Computed values

Within vdW-DF-cx+SOC, Ca substituting for Mn in MnSn2 (I4/mcm) (12.5% Ca) is found to have a mean density of states in a window of roughly ±0.4 eV centred on E_F of 0.632 states/eV per atom, a net μ_spin per cell of 14.94 μ_B, a maximum site-projected spin moment of 2.931 μ_B and a maximum magnitude of the site-projected orbital moment of 0.042 μ_B.